First-principles data

r2SCAN+rVV10 run on SnTl₂As₂S₆ (P3̄) finished: net moment = 0.00 μB/atom
r2SCAN+U run on Cs4NiOF4 (I4/mmm) finished: net moment = 0.00 μB/atom
GGA-PBE run on MnCoAs (manganese cobalt arsenide) (P6̄2m) finished: net moment = 1.05 μB/atom
r²SCAN run on Nb₅B₂P (I4/mcm) finished: net moment = 0.00 μB/atom
r²SCAN run on intermetallic AuCdAl (P4/nmm) finished: net moment = 0.00 μB/atom
HSE run on Li₂MgS₂ (lithium magnesium sulfide) (P4̄m2) finished: net moment = 0.00 μB/atom
r²SCAN run on Zr₂TiTe₃ (zirconium titanium telluride) (P6₃/mmc) finished: net moment = 0.00 μB/atom
r2SCAN+rVV10 run on TlInO2Cl2 (Pmm2) finished: net moment = 0.00 μB/atom
r²SCAN run on intermetallic Zr₄Al₁₁ (I4/mmm) finished: net moment = 0.00 μB/atom
r²SCAN run on copper manganese arsenide (Amm2) (remark: the magnetic order is undecided) finished: net moment = 0.56 μB/atom
r2SCAN+U run on Na4Fe3O7 (C2) (remark: the magnetic order is undecided) finished: net moment = 0.00 μB/atom
r2SCAN+rVV10 run on ordered CsI₀.₈Br₀.₂ (R3̄m) finished: net moment = 0.00 μB/atom